Calculated properties

compound & symmetry & method & CIE 1976 lightness & colour parameter a* & CIE 1976 b* coordinate & CIELAB chroma C* \\
\hline
orthorhombic Y$_6$CuZn$_5$ intermetallic & Cmmm & DFT (r2SCAN) & 74 & 1 & 1 & 1 \\
CrIr & Cmmm & DFT (r2SCAN) & 81 & 0.00 & -5 & 5 \\
tetragonal MgPd intermetallic & P4/mmm & DFT (r2SCAN) & 84 & 1 & 10 & 10 \\
Ni5Cu5Zn2 & C2/m & DFT (r2SCAN) & 81 & 2 & 2 & 3 \\
orthorhombic ScRuAl$_4$ intermetallic & Pmma & DFT (r2SCAN) & 78 & 2 & 5 & 5 \\
orthorhombic Sc$_5$SbS$_4$ & Immm & DFT (r2SCAN) & 60 & 4 & 8 & 9 \\
CePdAs & P63/mmc & DFT (r2SCAN) & 74 & 3 & 8 & 9 \\
rhombohedral scandium tungsten carbide (ScWC$_2$) & R-3m & DFT (r2SCAN) & 71 & 0.00 & -1 & 1 \\
Ta2RhSi2 & C2/m & DFT (r2SCAN) & 77 & -1 & 3 & 4 \\
trigonal Ti$_2$Rh$_3$Al intermetallic & P-3m1 & DFT (r2SCAN) & 73 & 2 & 0.00 & 2 \\
Ca5Cu3 & P4/mmm & DFT (r2SCAN) & 87 & -1 & 21 & 21 \\
tetragonal Ti$_3$Fe$_2$Co intermetallic & P4/mmm & DFT (r2SCAN) & 78 & 2 & 1 & 2 \\
rhombohedral Sc$_2$SbTe & R3m & r²SCAN+rVV10 & 70 & -4 & 3 & 5 \\
monoclinic Y$_2$Ru$_2$Zn$_3$ intermetallic & C2/m & DFT (r2SCAN) & 78 & 0.00 & 0.00 & 0.00 \\
monoclinic Sc$_3$O$_2$S$_2$ & C2/m & DFT (r2SCAN) & 36 & 6 & -10 & 12 \\
orthorhombic SrAg$_2$GeTe$_4$ & I222 & r²SCAN+rVV10 & 68 & -6 & 4 & 7 \\
orthorhombic AcPt$_2$Pb intermetallic & Pmma & DFT (r2SCAN) & 78 & 4 & 6 & 7 \\
tetragonal hafnium platinum silicide (HfPt$_7$Si$_2$) & I4/mmm & DFT (r2SCAN) & 79 & -2 & -1 & 3 \\
tetragonal PtAu$_2$Zn$_3$ intermetallic & P4/mmm & DFT (r2SCAN) & 84 & 6 & 10 & 11 \\
monoclinic gold gallium silicide (AuGaSi) & C2/m & DFT (r2SCAN) & 81 & 1 & 4 & 4 \\
tetragonal lanthanum gold aluminum silicide (La$_2$Au$_4$AlSi$_3$) & P-4m2 & DFT (r2SCAN) & 76 & -2 & -2 & 2 \\
hexagonal niobium zinc carbide (Nb$_4$ZnC$_3$) & P6$_3$/mmc & DFT (r2SCAN) & 81 & -3 & 0.00 & 3 \\
tetragonal Ba$_2$AgAu$_2$ intermetallic & P4/mbm & DFT (r2SCAN) & 78 & -2 & 15 & 15 \\
tetragonal cobalt aluminum germanide (Co$_2$AlGe) & P4/mmm & DFT (r2SCAN) & 71 & -2 & -3 & 4 \\
tetragonal barium copper gold nitride (Ba$_2$CuAuN) & P4/mmm & r²SCAN+rVV10 & 59 & 10 & 12 & 15 \\
orthorhombic SrLa$_4$Bi$_5$ intermetallic & Immm & r²SCAN+rVV10 & 63 & 3 & -6 & 7 \\
tetragonal NbCo$_2$Ru intermetallic & P4/mmm & DFT (r2SCAN) & 83 & 0.00 & 1 & 1 \\
monoclinic potassium copper magnesium selenide (K$_2$Cu$_2$MgSe$_4$) & C2/m & DFT (r2SCAN) & 41 & -7 & -3 & 8 \\
tetragonal chromium manganese aluminum carbide (CrMn$_2$AlC) & P4/mmm & DFT (r2SCAN) & 73 & 2 & 3 & 3 \\
orthorhombic lanthanum bismuth selenide (La$_4$BiSe$_3$) & Pmmm & r²SCAN+rVV10 & 55 & -4 & -2 & 4 \\
BaRuZn2In & P4/mmm & DFT (r2SCAN) & 68 & -1 & 8 & 8 \\
Pd9In2Te & P4/mmm & DFT (r2SCAN) & 83 & 0.00 & 0.00 & 0.00 \\